Simulation summary

1. TlInS<sub>2</sub> (thallium indium sulfide) in I222, no. 23: optB86b-vdW (remark: doubtful: the cell and its end members may not have kept one structure) excess enthalpy over a mechanical mixture of I4/mcm TlS and I4/mcm InS 1.028 meV atom⁻¹